Calculations on TlCaTiBr6 (C2/c) with HSE yield a computed band gap of 2.49 eV.

Calculations on Sc2Zr3TaN6 (C2/m) with r²SCAN yield a computed band gap of 0.00 eV.